| crystal | case | theory | remark | result |
|---|---|---|---|---|
| clean GaP(001)-2×4 mixed-dimer model | reaction Si2H6(g) → SiH3* + SiH3* (dissociative adsorption; SiH3 goes to the Ga atom and SiH3 to the P atom) at the two atoms of one dimer (bare Ga and bare P), in-plane supercell area of 2.36 nm² | HSE06-D3(BJ)//r²SCAN+rVV10 | not checked against measurements; the path's product lies well above the lowest | reaction energy (from the separated reactants to the product) -0.11 eV |
| iodine loss from adsorbed SiI<sub>3</sub>CH<sub>3</sub> (SiI<sub>3</sub>CH<sub>3</sub>* → SiI<sub>2</sub>CH<sub>3</sub>* + I*) on the Mo/Si-terminated (110) slab of tetragonal MoSi<sub>2</sub> | - | r²SCAN+rVV10//rev-vdW-DF2 | not checked against measurements | reaction energy (each species adsorbed separately) -0.71 eV |
| SiBr<sub>2</sub>Cl(ads) → SiBrCl(ads) + Br(ads) on C54-TiSi<sub>2</sub>(131) (Si/Ti termination, a < b < c) | - | RPBE//rev-vdW-DF2 | not checked against measurements | reaction energy (each species adsorbed separately) -1.16 eV |
| RhO(acac)(ads) → RhO(ads) + acac(ads) on Rh(100) | acac: acetylacetonate | r²SCAN+rVV10//rev-vdW-DF2 | this method puts whole depositions too far uphill | reaction energy (each species adsorbed separately) 0.36 eV |